Q: What does BEEF-vdW give for a (0 1 0) slab of Cu2HgGeS3Te (Cm) (film thickness 7.9 Å) (remark: doubtful: it includes the strain energy of another functional's geometry)?
A: The specific surface energy is 0.29 J/m^2.

Q: What does TM give for L12 Pt3In (Pm-3m)?
A: The N(E) within ~0.2 eV of EF is 0.766 states/eV per atom and the Fermi velocity averaged over the Fermi surface is 3.922 10⁵ m/s.

Task: estimate the DFT (r2SCAN) result for a (1 0 1) slab of LuAg4 (I4/m) (film thickness 10.5 Å).
Answer: work function 4.23 eV

Task: estimate the DFT (PBEsol) result for a Cd_Al center in Nb6WAl (Pm-3) (sublattice concentration 1/4).
Answer: N(E) within ~0.4 eV of EF 0.850 states/eV per atom

Task: estimate the r²SCAN+SOC result for a Cu_Y^× center in Y3NiCu2Al3 (P31m) (27-atom simulation cell).
Answer: N(E) within ~0.4 eV of EF 0.649 states/eV per atom

Q: What does DFT (PBEsol) give for Co substituting for Ir (next to 2 Fe, 8 Ir and 2 Pt) in FeIr6Pt (P4/mmm) (1 in 24) (remark: doubtful)?
A: The substitution energy is -0.30 eV.

Q: What does PET-OMat-S (machine-learned potential) give for Sc4ZrAg (P4/mmm)?
A: The average volume per atom is 23.0 Å³ per atom.

Q: What does rev-vdW-DF2 give for an isolated sheet of GaTeSiAs (P3m1) (3 ML) (remark: doubtful)?
A: The calculated band gap is 0.44 eV.

Q: What does HISS give for W substituting for U in Ba2UMnO6 (Fm-3m) (1 in 4) (remark: doubtful)?
A: The calculated maximum bandgap in the neighbourhood of the Fermi energy is 2.107 eV.

Q: What does MACE-MPA-0 (machine-learned potential) give for V2MoGe6 (C222)?
A: The bulk modulus is 155 GPa.

Task: estimate the PBEsol+DMFT result for a (1 1 0) slab of MnFe4Ni5 (P4/m) (film thickness 3.9 Å).
Answer: largest persistent d-electron local moment in the paramagnet 3.450 Bohr magnetons and highest instantaneous on-site magnetic moment of the d electrons 3.619 Bohr magnetons

Q: What does hybrid DFT (HSE06) give for BaRa3Te4 (Pm-3m)?
A: The mass density is 5.912 g/cc, the average nearest-neighbor distance is 3.597 Å, the lattice parameter a is 7.194 Å, the mean Ra–neighbor distance (6 nearest neighbors) is 3.597 Å and the mean Ba–neighbor distance (6 nearest neighbors) is 3.597 Å.

Task: estimate the MS-B86bl result for Na6Np2O7N (Cmmm) (near configuration).
Answer: net spin magnetization integrated over the cell 6 Bohr magnetons and largest local spin magnetic moment μ_spin 2.087 Bohr magnetons

Q: What does DFT (r2SCAN) give for a (1 1 0) slab of LuPo (lutetium polonide) (Fm-3m) (film thickness 8.7 Å)?
A: The specific surface energy is 0.53 J/m^2.

Q: What does r²SCANh give for ScInW2O8 (P-3m1)?
A: The calculated band gap is 4.65 eV.

Task: estimate the PET-OMat-S (machine-learned potential) result for Mg3PdZn (C2/m).
Answer: average volume per atom 18.0 Å³ per atom

Q: What does HSE12 give for a sheet of CdI2-type CaI2 (P-3m1) (4 layers)?
A: The ionization potential is 7.50 eV.

Q: What does DFT (r2SCAN) give for Fe4Pt3Pd2 (C2/m)?
A: The lattice parameter a is 8.437 Å, the b lattice parameter is 3.888 Å, the unit-cell edge length c is 7.992 Å, the mass density is 13.42 g/cc, the average nearest-neighbor distance is 2.603 Å and the β (conventional cell) is 105.4 °.

Task: estimate the hybrid DFT (HSE06) result for C substituting for N (next to 3 Nb and 3 Zr) in HfZrNb2N4 (P-6m2) (1 in 16).
Answer: substitution energy 1.35 eV

Q: What does hybrid DFT (HSE06) give for a Ga_Zn center (next to 4 Al, 4 Ta and 4 Zn) in Ta2Zn3Al3 (Pmmm) (sublattice concentration 1/12)?
A: The N(E) within ~0.4 eV of EF is 0.277 states/eV per atom.

Q: What does DFT (PBEsol) give for Sr4Sb2O (I4mm) (remark: doubtful)?
A: The average ε∞ is 9.643 and the isotropically averaged refractive index n(λ → ∞) is 3.105.

Task: estimate the vdW-DF3-opt2 result for CaPd6In6 (C2/m).
Answer: N(E) within ~0.4 eV of EF 0.474 states/eV per atom

Q: What does DFT (PBEsol) give for a (0 0 1) slab of ZrTiN (C2/m) (film thickness 19.7 Å)?
A: The specific surface energy is 2.08 J/m^2.

Task: estimate the GW (G0W0@r²SCAN) result for a Sr_Ba center in BaMgLaRuO6 (I-4) (sublattice concentration 1/4) (remark: not the ground state).
Answer: calculated maximum bandgap in the neighbourhood of the Fermi energy 2.082 eV and calculated E_LUMO − E_HOMO 2.082 eV

Q: What does DFT (PBEsol) give for a (10-10) slab of CsMnBr3 (cesium manganese bromide) (P63/mmc) (film thickness 19.6 Å) (remark: not the ground state)?
A: The ionization potential is 4.37 eV.

Q: What does hybrid DFT (HSE06) give for an Al_Ga^× center (site 2 of 3) in In3Ga3AlAs7 (P1) (28-atom simulation cell)?
A: The calculated maximum bandgap in the neighbourhood of the Fermi energy is 1.006 eV and the calculated E_LUMO − E_HOMO is 1.006 eV.

Task: estimate the PET-OMat-S (machine-learned potential) result for CaLaPdCu (Pm).
Answer: bulk modulus 48 GPa

Task: estimate the hybrid DFT (HSE06) result for a (1 1 0) slab of Au3In2Bi2 (C2/m) (film thickness 8.1 Å) (remark: doubtful: it includes the strain energy of another functional's geometry).
Answer: specific surface energy 0.44 J/m^2

Task: estimate the PET-OMAD-S (machine-learned potential) result for MgZr3 (Pmmn).
Answer: average volume per atom 21.8 Å³ per atom

Q: What does N12 give for a (1 1 0) slab of Ru3B (Cmcm) (film thickness 13.3 Å)?
A: The N(E) within ~0.2 eV of EF is 0.995 states/eV per atom.

Task: estimate the DFT (r2SCAN) result for La2NiGeO6 (C2/m) (remark: not the ground state).
Answer: lattice parameter a 9.501 Å, b lattice parameter 5.463 Å and unit-cell edge length c 5.549 Å

Q: What does DFT (LDA) give for a neutral As-on-Al antisite (site 4 of 4) in Al8PAs7 (R3) (64-atom cell, from the pure elements) (remark: doubtful: it includes the strain energy of another functional's geometry)?
A: The formation energy is 1.53 eV.